Task: estimate the r²SCAN+rVV10 result for trigonal MnTaNb2S6 (space group P-3m1, No. 164) (remark: the magnetic order is undecided).
Answer: maximum local magnetic moment 4.16 μ_B, magnetic polarization J 0.00 T, absolute value of the spin polarization at EF 0.00 % and energy advantage of parallel spin alignment over the best alternative arrangement 0.0 meV per magnetic atom

Task: estimate the DFT-r2SCAN result for hexagonal HfMnZn2 (space group P63/mmc, No. 194).
Answer: volumetric mass density 9.60 g/cm^3, formation energy with respect to competing phases -1 meV/atom and density of states at the Fermi level 0.67 per eV per atom

Task: estimate the DFT-r2SCAN result for tetragonal Co4IrGa8 (space group P4/mmm, No. 123).
Answer: cell volume per atom 14 Å³/atom

Task: estimate the r²SCANh result for Sm2O3 (space group R-3c) (remark: 4f levels left out).
Answer: theoretical minimum direct band gap 5.61 eV
Measurements on Sm2O3 (cubic, Ia-3) find a band gap of 5.0 eV.

Task: estimate the DFT-r2SCAN result for rhombohedral samarium ferrite (SmFeO3) (space group R3c, No. 161).
Answer: G 73 GPa and modulus of elasticity 188 GPa

Q: What does r²SCAN+U give for Mg2CoO4 (space group P4122)?
A: The volumetric mass density is 4.06 g/cm^3 and the formation energy with respect to competing phases is 49 meV/atom.

Task: estimate the DFT-r2SCAN result for rhombohedral TaVC2 (space group R-3m, No. 166).
Answer: volumetric mass density 10.49 g/cm^3, formation energy with respect to competing phases 62 meV/atom and density of states at the Fermi level 0.35 per eV per atom

Task: estimate the DFT-r2SCAN result for the (0001) face of trigonal Li2CdGe3 (space group P3m1, No. 156).
Answer: surface formation energy 0.6 J m-2

Q: What does r²SCAN+U give for rhombohedral NiMn2TeO6 (space group R3, No. 146)?
A: The volumetric mass density is 5.74 g/cm^3.

Q: What does DFT-r2SCAN give for Mn3Pd7 (space group C2/m)?
A: The compression modulus is 157 GPa.

Q: What does DFT-r2SCAN give for NaCa2Nb4S14 (space group P-1) (no spin)?
A: The cell volume per atom is 23 Å³/atom.

Task: estimate the DFT-r2SCAN result for orthorhombic BaSnNbN3 (space group Pna21, No. 33).
Answer: cell volume per atom 20 Å³/atom